Calculated properties

a free-standing (001) film of 6 cation layers cut from polar orthorhombic (Pca21) HfO2 (polar axis c, 1×2 cell, with 2 × (OH⁻ added on the positive face and H⁺ added on the negative face), doped with 1 Zr for Hf per 52 Å² cell, dopants in the outermost cation layer at the polarization's positive face) was studied in LDA on r²SCAN+rVV10 geometries (remark: not checked against measurements), where its solution energy (taking up monoclinic ZrO2 and giving off monoclinic HfO2) equals -0.090 eV per Zr.